| crystal | system | method | remark | log10 of the upper limit to the high-pressure-limit rate constant (s⁻¹) at 200 °C | log10 of the upper limit to the high-pressure-limit rate constant (s⁻¹) at 300 °C | log10 of the upper limit to the high-pressure-limit rate constant (s⁻¹) at 400 °C |
|---|---|---|---|---|---|---|
| gas-phase reaction HfF → Hf + F | - | a collision-limit estimate on r²SCAN-D4//PBE0-D3(BJ) | not checked against measurements; spin-orbit coupling is treated only roughly; the program warned about an electronic state | -56.5 | -44.0 | -35.2 |
| gas-phase reaction Mg(nPr)2 → Mg(nPr) + nPr | - | a collision-limit estimate on PBE0-D3(BJ) | not checked against measurements | -4.4 | -0.1 | 2.9 |
| gas-phase reaction MoCp2H2 → MoCpH2 + Cp | - | a collision-limit estimate on ωB97M(2)//PBE0-D3(BJ) | not checked against measurements; far from the other functionals; a ground state's spin is unsure | -36.8 | -26.3 | -19.0 |
| gas-phase reaction Sn(iPr-amd)2 → Sn(iPr-amd) + iPr-amd | iPr-amd: N,N'-diisopropylacetamidinato | a collision-limit estimate on ωB97M-V//PBE0-D3(BJ) | not checked against measurements | -11.4 | -5.5 | -1.3 |